Formula, Symmetry, Case, Method, Remark, Result
monoclinic CsOH·3H2O, #14, H self-interstitial (H(i)), r2SCAN+rVV10 with HSE06 band edges, -, trap level Et − Ev (+/-) 4.45 eV; trap depth Ec − Et (+/-) 2.06 eV
zinc-blende gallium phosphide, -, Ga vacancy (V(Ga)), hybrid DFT (HSE06), further charges may be stable, trap level Et − Ev (3+/+) 0.42 eV; trap depth Ec − Et (3+/+) 1.84 eV; trap level Et − Ev (+/2-) 1.06 eV; trap depth Ec − Et (+/2-) 1.21 eV; trap level Et − Ev (2-/3-) 1.30 eV; trap depth Ec − Et (2-/3-) 0.97 eV
orthorhombic LaCaSb4(110) surface, #65, CaSb2 termination above LaSb2, r2SCAN+rVV10, -, work function φ 3.7 eV
tetragonal aluminium vanadate (AlVO4), #82, substitutional N on the O site (N(O)), r2SCAN with HSE06 band edges, -, 0–0 transition energy for hole capture starting from charge state -1 2.95 eV; structural relaxation energy after a defect of charge -1 captures a hole 0.98 eV; average phonon energy for hole capture in charge state -1 93 meV; lower bound on the Huang–Rhys factor S for hole capture in charge state -1 10.5; classical barrier for nonradiative hole capture in charge state -1 0.99 eV; vertical emission energy for radiative hole capture by the -1 state 1.97 eV
ZnSe, -, "Au migration by the interstitial mechanism, zinc-blende, charge +1", RPA+ on HSE06's orbitals, this method missed its lab check, energy barrier for migration in three dimensions 0.30 eV
α-quartz SiO2, P3221, Sn on Si's site, PBE0, -, trap level Et − Ev (0/-) 6.62 eV
cubic ordered Mg0.25Hg0.75S, #215, "neutral S vacancy (V(S)), S-rich", r2SCAN+rVV10, -, formation energy without structural relaxation 2.82 eV; ΔM_tot 0.0 μB
hexagonal GaAuZr(0001) surface, #187, half a layer of Zr termination above Au, DFT (r2SCAN), -, outward shift δz of outer Zr atoms with respect to mid-slab -0.53 Å
monoclinic bismuth telluroiodide (BiTeI), #11, substitutional N on the Te site (N(Te)), hybrid DFT (HSE06), further charges may be stable, trap level Et − Ev (0/-) 0.05 eV; trap depth Ec − Et (0/-) 1.68 eV
tetragonal Al2Pd3Mg(001) surface, #123, Pd termination above Al, DFT (r2SCAN), -, work function φ 4.8 eV
zircon-type ZrSiO4, -, "C(i) diffusion, doubly negative", CCSD(T) embedded in RPA+, this method missed its lab check, E_mig for diffusion along [1 0 0] 1.44 eV
WCo3, Pmmn, "(010) surface, ending in 2 Co over WCo and, on the other side, ending in WCo over 2 Co", DFT (r2SCAN), -, γ_avg 2.95 J/m^2; isotropic part of the mean tensile surface stress 2.0 N/m